Calculated properties

According to DFT-r2SCAN, the (10-12) surface plane of SmCuPb in P6_3mc, No. 186 has a surface energy of 1.1 J/m2.
According to DFT-r2SCAN, the (101) surface plane of ZrZn16Ge15As8P24 in P1, No. 1 has a surface energy of 0.9 J/m2.
At the r2SCAN+rVV10 level, the (110) surface of Hf2SnSb3 in P-4m2 shows a surface energy of 1.0 J/m2.
According to r2SCAN+U, the (010) surface plane of Li2Mn2Si4O11 in P-1, No. 2 has a surface energy of 0.9 J/m2.
According to DFT-r2SCAN, the (110) surface of BaPd3Ag2 in Cmmm has a surface energy of 1.1 J/m2.
At the r2SCAN+rVV10 level, the (101) surface plane of InTe2Se in P2_1/m, No. 11 shows a surface energy of 0.3 J/m2.
According to DFT-r2SCAN, the (111) surface plane of Y5Ru2 in C2/c, No. 15 has a surface energy of 1.1 J/m2.
At the r2SCAN+rVV10 level, the (31-1) surface plane of NaAu2Sb2 in C2/m, No. 12 shows a surface energy of 0.6 J/m2.
According to DFT-r2SCAN, the (211) surface plane of Mg16TeS15 in I-43m, No. 217 has a surface energy of 0.9 J/m2.
According to DFT-r2SCAN, the (10-2) surface plane of La3SbO3 in C2/m, No. 12 has a surface energy of 0.8 J/m2.
According to DFT-r2SCAN, the (110) surface plane of Fe5Ir in Cmmm, No. 65 has a surface energy of 2.6 J/m2.
According to DFT-r2SCAN, the (010) surface plane of Bi2MgO5 in Pbca, No. 61 has a surface energy of 0.6 J/m2.
According to r2SCAN+D4, the (11-20) surface plane of AlS in R3m, No. 160 has a surface energy of 1.0 J/m2.
At the r2SCAN+rVV10 level, the (010) surface plane of wurtz-stannite Ag2CdSiS4 shows a surface energy of 0.3 J/m2.
At the r2SCAN+rVV10 level, the (100) surface plane of ZrNbTe4 in C2/m, No. 12 shows a surface energy of 0.2 J/m2.
According to DFT-r2SCAN, the (230) surface plane of Ag2MgSiSe3S in Pc, No. 7 (remark: perhaps lowered by a distortion) has a surface energy of 0.3 J/m2.
According to DFT-r2SCAN, the (001) surface plane of Mg8Pd40Sb7P in I4/mmm, No. 139 has a surface energy of 1.4 J/m2.
According to DFT-r2SCAN, the (112) surface plane of Zr4PdSi in P4/mcc, No. 124 has a surface energy of 1.9 J/m2.
At the r2SCAN+rVV10 level, the (10-3) surface plane of Bi3TeSe6 in P2_1/m, No. 11 shows a surface energy of 0.2 J/m2.
According to DFT-r2SCAN, the (110) surface plane of Li2In2SiSe6 in Cc, No. 9 has a surface energy of 0.3 J/m2.
According to r2SCAN+U, the (100) surface of ZnMnSnO4 in P4122 has a surface energy of 1.3 J/m2.
At the DFT-r2SCAN level, the (001) surface plane of TaNi2Ru in P4/mmm, No. 123 shows a surface energy of 2.8 J/m2.
At the DFT-r2SCAN level, the (001) surface plane of CdIn2SnP4 in I-42m, No. 121 (remark: may be polar) shows a surface energy of 0.8 J/m2.
According to r2SCAN+rVV10, the (100) surface plane of HgIBr in Cmc2_1, No. 36 has a surface energy of 0.2 J/m2.